Computed values

The reaction Zn(DME)* + 2 F* → Zn vacancy + ZnF2(DME)(g) (DME = 1,2-dimethoxyethane) at a top Zn atom (originally bonded to 5 F) on ZnF2(110) surface (1.65 nm² cell) was studied in r2SCAN+rVV10 (remark: not checked against measurements), where its etch product desorption energy equals 4.88 eV.
Within ωB97M-V//ωB97X-D3(BJ), the gas-phase silylation Ti(N(CH3)2)2Cl2 + Si2H6 → Ti(N(CH3)2)(SiH3)Cl2 + SiH3N(CH3)2 (remark: not checked against measurements) is found to have an enthalpy barrier at 298 K with respect to the free reactants on the singlet potential energy surface of 100.1 kJ/mol.